First-principles data

| crystal | space group | functional | result |
|---|---|---|---|
| triclinic C12H10CuN6O3 | P-1 | r2SCAN+rVV10 shifted to the HSE06 gap | n (λ = 589 nm, E at 46° to b) 1.54; principal refractive index at 589 nm (29° from a) 2.00; refractive index at 589 nm at 16° to the c axis 2.19 |
| trigonal Br6IrKLi | P-31c | r2SCAN+rVV10 | average Bader volume of K 21.9 Å3; average Bader volume of Li 3.7 Å3; average Bader volume of Ir 15.9 Å3; average Bader volume of Br 37.4 Å3 |